DFT results

CoCl2 + SiH2I2 → CoClI + SiH2ClI (gas-phase ligand exchange) by ωB97X-D3(BJ) => ΔrS(298 K, 1 bar) 11.0 J/(mol K), ZPE contribution to the enthalpy of reaction 1.0 kJ/mol
gas-phase conversion of Ta(CH3)3Cl2 to Ta(CH3CH2O)(CH3)3Cl via protonolysis by CH3CH2OH with release of HCl by ωB97X-D3(BJ) => ΔrS(298 K, 1 bar) -11.0 J/(mol K), ZPE contribution to the enthalpy of reaction -9.8 kJ/mol
gas-phase conversion of Mo(CH3O)2F4 to Mo(CH3O)3F3 via protonolysis by CH3OH with release of HF by ωB97X-D3(BJ) (ωB97X-V for some structures) => ΔrS(298 K, 1 bar) -19.9 J/(mol K), ZPE contribution to the enthalpy of reaction -8.1 kJ/mol
gas-phase reaction Hf(MeCp)2(CH3)2 + cyclo[CH2SiH2CH2SiH2] → Hf(CH2SiH2CH2SiH2(cyclo[CHCHCHCHC(CH3)]))(MeCp)(CH3)2, second reactant: a molecular model of a carbosilane ring of two Si; surface modeled: a low-k organosilicate by ωB97X-D3(BJ) => ΔrS(298 K, 1 bar) -138.0 J/(mol K), ZPE contribution to the enthalpy of reaction -5.5 kJ/mol
oxidative addition reaction Pt(CH2CHCH2)2 + HBr → PtH(CH2CHCH2)2Br in the gas phase by ωB97X-D3(BJ) (remark: the path may end in a higher isomer of the product) => ΔrS(298 K, 1 bar) -145.3 J/(mol K), ZPE contribution to the enthalpy of reaction 15.4 kJ/mol
gas-phase conversion of Al(NH2)F2 to Al(NH2)2F via protonolysis by NH3 with release of HF by ωB97X-D3(BJ) => ΔrS(298 K, 1 bar) -2.9 J/(mol K), ZPE contribution to the enthalpy of reaction -5.6 kJ/mol
abstraction B(CH3)3(g) + CH3(g) → B(CH2)(CH3)2(g) + CH4(g) by ωB97X-D3(BJ) => ΔrS(298 K, 1 bar) -1.2 J/(mol K), ZPE contribution to the enthalpy of reaction 7.6 kJ/mol
gas-phase conversion of WBr5 to W(NH2NH)Br4 via protonolysis by N2H4 with release of HBr by ωB97X-D3(BJ) => ΔrS(298 K, 1 bar) -18.8 J/(mol K), ZPE contribution to the enthalpy of reaction -10.7 kJ/mol
the gas-phase reaction LaCp2(NEt2) → LaCp2 + NEt2 by PBE0-D3(BJ) (remark: not checked against measurements) => ΔS_rxn at 298 K and 1 bar 202 J/(mol K)
GaF3 + In(CH3)3 → Ga(CH3)F2 + In(CH3)2F (gas-phase ligand exchange) by ωB97X-D3(BJ) => ΔrS(298 K, 1 bar) 7.0 J/(mol K), ZPE contribution to the enthalpy of reaction 3.2 kJ/mol
the gas-phase protolysis TaBr5 + H2O2 → Ta(OOH)Br4 + HBr by ωB97X-D3(BJ) => ΔrS(298 K, 1 bar) -14.4 J/(mol K), ZPE contribution to the enthalpy of reaction -7.4 kJ/mol
gas-phase reaction MoOCl4 + SiH(OSiH3)3 → MoH(O)Cl3 + SiCl(OSiH3)3, second reactant: a molecular model of a hydride; surface modeled: silica by ωB97X-D3(BJ) => ΔrS(298 K, 1 bar) 27.4 J/(mol K)
the gas-phase protolysis Hf(CH3O)3(OH) + H2O → Hf(CH3O)2(OH)2 + CH3OH by ωB97X-D3(BJ) => ΔrS(298 K, 1 bar) 26.5 J/(mol K), ZPE contribution to the enthalpy of reaction 1.9 kJ/mol
gas-phase conversion of Si(CH3)4 to SiI(CH3)3 via protonolysis by HI with release of CH4 by ωB97X-D3(BJ) => ΔrS(298 K, 1 bar) 5.9 J/(mol K), ZPE contribution to the enthalpy of reaction 10.3 kJ/mol
gas-phase metathesis reaction Nb(N(CH3)2)5 + Si2H6 ⟶ NbH(N(CH3)2)4 + CH3N(CH3)SiH2SiH3 by ωB97X-D3(BJ) => ΔrS(298 K, 1 bar) 60.4 J/(mol K), ZPE contribution to the enthalpy of reaction 0.6 kJ/mol
gas-phase conversion of MoCl2F4 to MoCl3F3 via protonolysis by HCl with release of HF by ωB97X-D3(BJ) => ΔrS(298 K, 1 bar) -2.2 J/(mol K), ZPE contribution to the enthalpy of reaction 3.6 kJ/mol